Computed values

Task: estimate the r2SCAN+U result for Cu$_2$Ta$_4$O$_{11}$ (space group C2/c).
Answer: enthalpy of formation -2.71 eV per atom

Task: estimate the r²SCAN result for YSiS (space group P4/nmm).
Answer: enthalpy of formation -1.44 eV per atom

Q: What does r²SCAN give for NaSi$_2$ (space group P4$_1$32)?
A: The enthalpy of formation is 0.10 eV per atom.

Task: estimate the r2SCAN+U result for Mg$_4$VO$_5$ (space group I4/m).
Answer: enthalpy of formation -2.85 eV per atom

Task: estimate the r2SCAN+rVV10 result for RbZnP (space group Cmce).
Answer: enthalpy of formation -0.53 eV per atom

Q: What does GGA-PBEsol give for LiGaTi2O6 (space group Cm)?
A: The enthalpy of formation is -2.67 eV per atom.

In experiments on RbO2 (I4/mmm), the formation enthalpy is -278.7 kJ/mol (298 K).
Q: What does HSE06+D3 give for RbO2 (space group Immm)?
A: The enthalpy of formation is -0.92 eV per atom.

Q: What does r²SCAN give for Sr2LaGaV2O9 (space group P-3m1) (no spin)?
A: The enthalpy of formation is -2.96 eV per atom.